DFT results

According to LAK, NiPtSi$_2$ (space group Pmn2$_1$, orthorhombic) (-3.6% biaxial strain in the (010) plane) has a N(E) within ~0.2 eV of E$_F$ of 0.268 states/eV per atom.

At the GGA-PBEsol level, CuCoRu$_2$ (space group Pmmm, orthorhombic) (-3% biaxial strain in the (001) plane) (remark: doubtful) shows a N(E) within ~0.2 eV of E$_F$ of 1.380 states/eV per atom, a mean magnitude of the group velocity on the Fermi surface of 2.981 10⁵ m/s, a strain-induced change in total energy of 25.96 meV per atom and an average in-plane stress (tensile positive) of -11.36 GPa.

At the GGA-PBEsol level, Nb$_5$Te$_4$ (space group I4/m, tetragonal) (on the lattice of Nb5Se4) shows a N(E) within ~0.2 eV of E$_F$ of 0.605 states/eV per atom.

At the GGA-PBEsol level, Pb$_3$Si$_5$ (space group Amm2, orthorhombic) (+1.2% shear strain between [001] and [010]) shows a N(E) within ~0.2 eV of E$_F$ of 0.269 states/eV per atom, a strain-induced change in total energy of 0.208 meV per atom and a stress in shear of 0.215 GPa.

At the revTPSS level, AgCu$_2$Co (space group P2/m, monoclinic) shows a N(E) within ~0.2 eV of E$_F$ of 0.700 states/eV per atom, a mean magnitude of the group velocity on the Fermi surface of 3.413 10⁵ m/s, a DOS spin polarization near E$_F$ of -57.33 % and a largest local spin magnetic moment μ$_{spin}$ of 1.811 μB.

According to GGA-PBEsol, ZnZr$_2$ (space group I4/mmm, tetragonal) has a N(E) within ~0.2 eV of E$_F$ of 1.084 states/eV per atom, a mean magnitude of the group velocity on the Fermi surface of 3.326 10⁵ m/s, a polarization-averaged intraband plasma energy of 4.463 eV, a basal-plane Drude plasma energy ħω_p of 4.707 eV, a ħω_p,c of 3.932 eV and an orientationally averaged ρλ figure of merit of 9.547 10⁻¹⁶ Ω m².

According to GGA-PBEsol, ordered W$_{0.5}$Mo$_{0.5}$ (space group Ama2, orthorhombic) (+0.8% biaxial strain in the (010) plane) has a N(E) within ~0.2 eV of E$_F$ of 0.421 states/eV per atom, a strain-induced change in total energy of 2.851 meV per atom and an average in-plane stress (tensile positive) of 3.764 GPa.

At the r²SCAN level, Ta2NbCN2 (space group Pm) (+2.25% uniaxial strain along [010], other dimensions held) shows a N(E) within ~0.2 eV of E$_F$ of 0.214 states/eV per atom, a strain-induced change in total energy of 11.80 meV per atom and a uniaxial stress (+ tensile, − compressive) of 14.06 GPa.

According to GGA-PBEsol, Ni3Cu3Sn2 (space group Amm2) (+1.2% biaxial strain in the (001) plane) has a N(E) within ~0.2 eV of E$_F$ of 0.531 states/eV per atom, a strain-induced change in total energy of 2.676 meV per atom and an average in-plane stress (tensile positive) of 2.765 GPa.

At the GGA-PBE level, Ni$_3$VGeSi$_3$ (space group Pm, monoclinic) shows a N(E) within ~0.2 eV of E$_F$ of 0.514 states/eV per atom.

According to PBE+D4, GaAuSr$_2$O$_4$ (space group P4/mmm, tetragonal) has a N(E) within ~0.2 eV of E$_F$ of 0.145 states/eV per atom.

At the PW91 level, NbMnO$_2$S$_2$ (space group Pm, monoclinic) (at 8 GPa) shows a N(E) within ~0.2 eV of E$_F$ of 0.337 states/eV per atom, a DOS spin polarization near E$_F$ of 44.40 % and a largest local spin magnetic moment μ$_{spin}$ of 3.449 μB.

At the GGA-PBEsol level, MgSr (space group Pm$\bar{3}$m, cubic) shows a N(E) within ~0.2 eV of E$_F$ of 0.883 states/eV per atom and a mean magnitude of the group velocity on the Fermi surface of 4.678 10⁵ m/s.

At the GGA-PBE level, NiAs-type MnSb shows a N(E) within ~0.2 eV of E$_F$ of 0.619 states/eV per atom, a mean magnitude of the group velocity on the Fermi surface of 4.019 10⁵ m/s, a DOS spin polarization near E$_F$ of -8.92 % and a largest local spin magnetic moment μ$_{spin}$ of 3.096 μB. In experiments on it, the ordered moment is 3.3 μB (powder, for Mn, 293 K, form factor extrapolated to H = 0, neutron diffraction).

At the GGA-PBE level, Ni$_3$CoSi$_4$ (space group R3, rhombohedral) shows a N(E) within ~0.2 eV of E$_F$ of 0.302 states/eV per atom.

At the GGA-PBE level, IrCo (space group P63/mmc) (+3.6% biaxial strain in the (0001) plane, other dimensions held) (remark: not the ground state) shows a N(E) within ~0.2 eV of E$_F$ of 1.539 states/eV per atom, a mean magnitude of the group velocity on the Fermi surface of 2.817 10⁵ m/s, a DOS spin polarization near E$_F$ of -22.28 %, a largest local spin magnetic moment μ$_{spin}$ of 1.782 μB, a strain-induced change in total energy of 61.79 meV per atom and an average in-plane stress (tensile positive) of 18.89 GPa.